Calculated properties

harmonic transition-state theory on rev-vdW-DF2 run on surface reaction CH3CHCH2* → CH3CCH2* + H* on the Ni-terminated δ-Ni2Si(100) surface (axes b < a < c) (remark: this method missed its lab check on barriers) finished: log₁₀ of the forward rate constant kf (s⁻¹) at 200 °C = 3.6, log₁₀ of the forward rate constant kf (s⁻¹) at 300 °C = 5.1, log₁₀ of the forward rate constant kf (s⁻¹) at 400 °C = 6.3, log10 of the backward rate constant in site⁻¹ s⁻¹ at 300 °C and unit coverages = 9.7, common logarithm of the reaction probability per molecule striking the surface from the gas at 300 °C = -0.4
ωB97M-V/SMD//B3LYP-D4 run on second intermediate in the aqueous cleavage of the Si-Si bond of SiH2(OH)-Si(SiH3)(GeH3)2 (a cluster model of SiGe) by HF, 3 further explicit waters, etchant at 1 mol/L, associative path; at this point: with the bond broken and a new group on the center finished: net atomic charge of the silicon centre from intrinsic atomic orbitals = 1.44 e, IAO charge on the leaving Si = -0.41 e, Wiberg bond order (WBO) of the new silicon–fluorine bond = 0.61
optB88-vdW//rev-vdW-DF2 run on CH2CH2OH* on CH2CHCH2-precovered Mo(110), 2.7 CH2CHCH2 nm⁻², 1.12 nm² surface supercell (remark: the same calculation in rev-vdW-DF2 missed its lab check on clean surfaces) finished: formation energy w.r.t. CH4(g) + H2O(g) + H2(g) = 1.27 eV, E_ads − E_ads(clean surface), positive if weaker = 0.39 eV
r2SCAN+rVV10 run on slab model of the monoclinic ZrO2 (-111) surface (P21/c, free-standing, 2 cation layers), each surface carrying 4 added H2O per 44 Å² (remark: not checked against measurements) finished: average cation Bader charge in cation layer 1 from the surface (averaged over both surfaces) = 2.68 e
PBE0-D3(BJ)//ωB97X-D3(BJ) run on gaseous NiCl2(NH3), name: amminedichloronickel (remark: the singlet is spin-contaminated, so the true gap may differ much) finished: ΔE_elec(singlet − triplet) = 0.44 eV
CCSD(T)//ωB97X-D3(BJ) run on gas-phase electron-impact dissociative ionization TiI + e⁻ → Ti⁺ + I + 2e⁻ (remark: not checked against measurements; includes a large, rough spin-orbit shift) finished: thermochemical threshold at 0 K = 9.84 eV
r2SCAN meta-GGA run on non-crystalline In-Ga oxide of metal composition In:Ga = 3:1, O atom (bonded to 2 In and 1 Ga; to 3 In and 1 Ga without the defect; 2.78 Å from the defect) at interstitial H (charge -1; as H on metal; nearest metals In at 1.8 Å, In at 2.0 Å, Ga at 3.3 Å, Ga at 3.4 Å and Ga at 3.5 Å) (remark: such values missed their lab check; a learned potential made the glass; usually not the lowest form at this charge; includes a lasting rearrangement of the glass) finished: ¹⁷O quadrupolar coupling constant C_Q = -4.03 MHz, electric-field-gradient (EFG) asymmetry η = 0.86
RPBE + dilute-defect thermodynamics run on NiSi2 (Fm-3m), Ni vacancy defect (Vac_Ni) (remark: not checked against measurements; the real crystal may never be dilute in its defects) finished: effective energy of formation of the defect at low temperature, stoichiometric crystal = 0.69 eV
harmonic transition-state theory on RPBE//rev-vdW-DF2 run on surface reaction SiBr3N(CH3)2* → N(CH3)2* + SiBr3* on the Si termination of TiSi(210) indexed with b < c < a (remark: the reactant is unbound in this method, so this means little) finished: log₁₀ of the forward rate constant kf (s⁻¹) at 200 °C = -3.6, log₁₀ of the forward rate constant kf (s⁻¹) at 300 °C = -0.8, log₁₀ of the forward rate constant kf (s⁻¹) at 400 °C = 1.1
RPBE//rev-vdW-DF2 run on CH2CHCHCH2/Ru(10-15), 1.35 nm² surface supercell (remark: at best metastable in rev-vdW-DF2; a forced packing, past saturation) finished: E_ads per adsorbate at 5.2 nm⁻² (average, negative = bound) = 0.26 eV
r2SCAN meta-GGA run on amorphous oxide with a metal composition of In:Ga:Zn = 5:1:3, In atom (bonded to 5 O at 2.10 to 2.14 Å), melt-quench model no. 3, without defects (remark: such values missed their lab check, which had only other elements; a learned potential made the glass) finished: ¹¹⁵In nuclear quadrupole coupling constant (C_Q) = 173 MHz, electric-field-gradient (EFG) asymmetry η = 0.55
harmonic transition-state theory on r2SCAN+rVV10//rev-vdW-DF2 run on SiCl4* dissociation to SiCl3* and Cl* on Mo/Si-terminated t-MoSi2(110) (remark: the same calculation in rev-vdW-DF2 missed its lab check on barriers; the barrier may be too low, as DFT didn't follow the whole path) finished: log₁₀ of the forward rate constant kf (s⁻¹) at 200 °C = 9.8, log₁₀ of the forward rate constant kf (s⁻¹) at 300 °C = 10.3, log₁₀ of the forward rate constant kf (s⁻¹) at 400 °C = 10.6, log10 of the backward rate constant in site⁻¹ s⁻¹ at 300 °C and unit coverages = 5.9, common logarithm of the reaction probability per molecule striking the surface from the gas at 300 °C = 0.0